{"compound": "Mo2GeSi3", "space_group": "Amm2, no. 38", "method": "DFT (r2SCAN)", "a [Å]": 4.572, "lattice constant b [Å]": 4.575, "c-axis lattice parameter [Å]": 7.914, "ρ_calc [g/cm3]": 6.998, "average nearest-neighbour interatomic distance [Å]": 2.600, "shortest Mo–neighbor distance in the first coordination shell [Å]": 2.606}